Computed values

* free-standing Hf0.5Zr0.5O2 slab (parent phase: tetragonal P42/nmc, orientation: (100), cation layers: 6), indexing cell: 3.6 × 3.6 × 5.2 Å, cation order: alternating Hf/Zr planes, adsorbates: none: r2SCAN+rVV10 (remark: not checked against measurements; the film left that phase as it relaxed, and what it became depends on the search) excess stress per surface in the direction of the 5.18 Å cell edge (positive values tensile) -5.59 N/m, excess in-plane normal force per unit width per face perpendicular to the 5.18 Å cell edge (positive in tension) 8.59 N/m, magnitude of the excess stress σ_xy per face (x along the 5.18 Å cell edge) 0.05 N/m